DFT results

## Co2MoGa in P4/mmm, No. 123
r2SCAN meta-GGA results
mean Bader charge (Co): -0.33 e
mean Bader charge (Mo): 0.46 e
mean Bader charge (Ga): 0.20 e

## Y2ScCu3 in P4/mmm, No. 123
r2SCAN meta-GGA results
mean Bader charge (Y): 1.49 e
mean Bader charge (Sc): 1.49 e
mean Bader charge (Cu): -1.49 e

## LaCu2Au4 in I4/mmm, No. 139
r2SCAN meta-GGA results
mean Bader charge (La): 1.71 e
mean Bader charge (Cu): 0.26 e
mean Bader charge (Au): -0.56 e

## YRh2Ga3 in Cmcm, No. 63
r2SCAN meta-GGA results
mean Bader charge (Y): 1.71 e
mean Bader charge (Rh): -0.98 e
mean Bader charge (Ga): 0.08 e

## monoclinic NaN3
r2SCAN meta-GGA results
mean Bader charge (Na): 0.89 e
mean Bader charge (N): -0.30 e

## CrSi4P4 in P1
r2SCAN meta-GGA results
mean Bader charge (Cr): 0.82 e
mean Bader charge (Si): 1.37 e
mean Bader charge (P): -1.57 e

## RbIn2PuBr6 in R3, No. 146
r2SCAN+U results
mean Bader charge (Rb): 0.86 e
mean Bader charge (In): 0.75 e
mean Bader charge (Pu): 1.95 e
mean Bader charge (Br): -0.72 e

## Cs2Ag2Cl5 in P4/mmm, No. 123
r2SCAN+rVV10 results
mean Bader charge (Cs): 0.87 e
mean Bader charge (Ag): 0.71 e
mean Bader charge (Cl): -0.63 e

## Cs3KNa2I6 in C2/m, No. 12
r2SCAN+rVV10 results
mean Bader charge (Cs): 0.80 e
mean Bader charge (K): 0.82 e
mean Bader charge (Na): 0.88 e
mean Bader charge (I): -0.83 e

## Ca3Si8P14 in P2_1/c, No. 14
r2SCAN meta-GGA results
mean Bader charge (Ca): 1.50 e
mean Bader charge (Si): 1.82 e
mean Bader charge (P): -1.36 e

## La3Ag4In7 in C2/m, No. 12
r2SCAN meta-GGA results
mean Bader charge (La): 1.47 e
mean Bader charge (Ag): -0.75 e
mean Bader charge (In): -0.20 e

## PtI4 in Pbca
r2SCAN+rVV10 results
mean Bader charge (Pt): 0.08 e
mean Bader charge (I): -0.02 e